First-principles data

formula; symmetry; case; functional; remark; result
IrSn; P-3m1; Be-on-Ir substitution, 1 in 18; r²SCAN; -; "lattice parameter a 4.028 Å; unit-cell edge length c 5.530 Å; average bond length at the dopant site (8 nearest neighbors) 2.703 Å; relative variation of the volume per atom 0.035 %"
Ba2NiOsO6; Fm-3m; N substituting for O, 1 in 24; r²SCAN; -; "lattice parameter a 8.038 Å; average bond length at the dopant site (2 nearest neighbors) 1.920 Å; relative variation of the volume per atom 0.081 %"
NaH2S2O4; C2; -; r²SCAN; -; "lattice parameter a 14.50 Å; unit-cell edge length c 5.422 Å"
LaMn12; I4/mmm; Mo-on-Mn substitution (14-fold site), 8.33% Mo; r²SCAN; doubtful; "lattice parameter a 8.824 Å; unit-cell edge length c 5.074 Å; mean distance between the dopant and the closest atom 2.407 Å; relative variation of the volume per atom 7.239 %"
TaRuSi; Pnma; -; r²SCAN; -; "lattice parameter a 6.298 Å; unit-cell parameter b 3.839 Å; unit-cell edge length c 7.243 Å"
Nb3Mo3CN5; P3m1; Si substituting for C, 1 in 4; r²SCAN; -; "lattice parameter a 2.968 Å; unit-cell edge length c 16.68 Å; average bond length at the dopant site (6 nearest neighbors) 2.331 Å; relative variation of the volume per atom 2.111 %"
r-TiAl2; -; Mg-on-Ti substitution, 5% Mg; r²SCAN; -; "lattice parameter a 3.957 Å; unit-cell edge length c 24.19 Å; average bond length at the dopant site (12 nearest neighbors) 2.852 Å; relative variation of the volume per atom 0.504 %"
W3ReSe7Te; Pm; -; r2SCAN+D3(BJ); -; "lattice parameter a 5.768 Å; unit-cell parameter b 3.321 Å; unit-cell edge length c 13.23 Å; lattice angle β of the conventional cell 90.53 deg"